| Compound | Method | Remark | out-of-plane diffusion barrier across the sheet from the top side, from the landing site [eV] | Crossing barrier from the lower face to the upper face, with the landed adatom as initial state [eV] |
|---|---|---|---|---|
| one Pt atom on suspended single-layer h-BN with a 21.8° tilt GB made of 5-7 rings, B-B bonded | rev-vdW-DF2 on r2SCAN+rVV10 geometries | not checked against measurements | 3.30 | 3.31 |